First-principles data

Q: What does HSE06 give for Hf₅Sn₂Te₄S₈ in C2/m?
A: The calculated E_g is 0.51 eV.

Task: estimate the HSE06 result for TlCdICl₂ in C2/c.
Answer: calculated E_g 2.35 eV

Task: estimate the r²SCAN result for CsCrI₃ in P6₃/mmc.
Answer: calculated E_g 0.00 eV

Task: estimate the r2SCAN+rVV10 result for TlY(CN2)2 in P-3m1.
Answer: calculated E_g 2.41 eV

Q: What does HSE06 give for Pb2PtI6 in P21/c?
A: The calculated E_g is 2.26 eV.

Q: What does HSE06 give for Tl₂PbTe₂ in R-3m?
A: The calculated E_g is 0.77 eV.

Q: What does DD-RSH-CAM with spin-orbit coupling give for CsAgH₂ in I-42d?
A: The calculated E_g is 4.35 eV.

Experimentally, Tl2SnS3 (C2/m) has a band gap of 1.44 eV (indirect).
Task: estimate the HSE06 result for Tl2SnS3 in Pnma.
Answer: calculated E_g 1.63 eV

Task: estimate the HSE06 result for Bi2Sn5Te4Se4 in P-3m1.
Answer: calculated E_g 0.22 eV

Task: estimate the r2SCANh result for CuTiO₃ in Cc.
Answer: calculated E_g 2.38 eV

Task: estimate the HSE06 result for Ba₂SiSe₄ in P2₁/m.
Answer: calculated E_g 3.29 eV

Q: What does r²SCAN give for TlWCl6 in Cm?
A: The calculated E_g is 0.32 eV.